r2SCAN+SOC run on Pt7Sn3(1 0 0) slab (C2/m, no. 12), 7.6 Å thin film finished: surface energy σ = 0.97 J/m2
DFT-HSE06 run on Y2Cr2CSi2 (C2/m, no. 12) finished: density of electronic states g(E) within roughly 0.4 eV on either side of the Fermi level = 0.293 states/eV per atom
DFT-HSE06 run on Ni3B (P1), Co substituting for Ni (next to 3 B and 10 Ni), 1 in 24 (remark: doubtful: the cells may differ in a second way, such as a distortion that only some of them made, so their differences needn't come from the stated change) finished: density of electronic states g(E) within roughly 0.4 eV on either side of the Fermi level = 0.323 states/eV per atom, spin polarization P close to the Fermi level = -8.83 %, total magnetization of the cell = 9.696 μB, largest atomic spin magnetic moment = 2.013 μB
DFT-r2SCAN run on lanthanum titanium trioxide (LaTiO3) (R-3c, no. 167), O_i[0], simulation box of 30 atoms finished: density of electronic states g(E) within roughly 0.4 eV on either side of the Fermi level = 0.365 states/eV per atom
SevenNet-l3i5 (machine-learned potential) run on Zr2FeSi2 (C2/m), neutral Fe-on-Si antisite (9-fold site), 30-atom cell, from the pure elements finished: formation energy E_f = 1.62 eV
DFT-r2SCAN run on MnTa2F12, neutral F vacancy (site 6 of 6) in a sheet, 30-atom cell finished: VBM depth below vacuum = 5.80 eV
DFT-r2SCAN run on zinc-blende cadmium(II) selenide, C_Se, sublattice concentration 1/16 (remark: doubtful) finished: largest atomic spin magnetic moment = 0.882 μB
PET-OMat-S (machine-learned potential) run on NpSi3 (P4/mmm), Ta substituting for Np, 1 in 8 finished: substitutional energy = 1.74 eV
MGGAC run on CdSbSe2I(1 1 0) slab (C2/m, no. 12), 7.9 Å thin film finished: VBM depth below vacuum = 6.68 eV
DFT-HSE06 run on Mg2PbSiP4 (I-4, no. 82) finished: Debye temperature derived from elastic moduli = 344.3 K
DFT (LDA) run on GeSi3(0 0 1) slab (Pmmn, no. 59), 5.5 Å thick hydrogen-passivated film finished: electron affinity χ = 3.29 eV
DFT-PBEsol run on Y2Sc3In3N8 (C2/m, no. 12), Lu_Y, sublattice concentration 1/4 finished: substitutional energy = -0.27 eV